Formula	Case	Theory	Remark	Areal density of contacts from the film's O to the electrode's Au [per nm²]	Shortest length of contacts from the film's O to the electrode's Au [Å]	Mean length of contacts from the film's O to the electrode's Au [Å]	Areal density of contacts from the film's Ti to the electrode's Au [per nm²]	Shortest length of contacts from the film's Ti to the electrode's Au [Å]	Mean length of contacts from the film's Ti to the electrode's Au [Å]
a shorted capacitor of tetragonal (P4mm) PbTiO3 (001) on SrO-ended SrRuO3(001) and under Au(001)	17 cation planes thick, ending in TiO2, cubic perovskite SrRuO3 and fcc Au strained to fit the film, abrupt single-domain model, polarized away from the top interface, reached by spontaneous reversal from the opposite polarity, at the interface that the polarization points away from	r2SCAN+rVV10	not checked against measurements; the top electrode is strained by up to 5.7%	13.3	2.31	2.31	26.6	3.21	3.21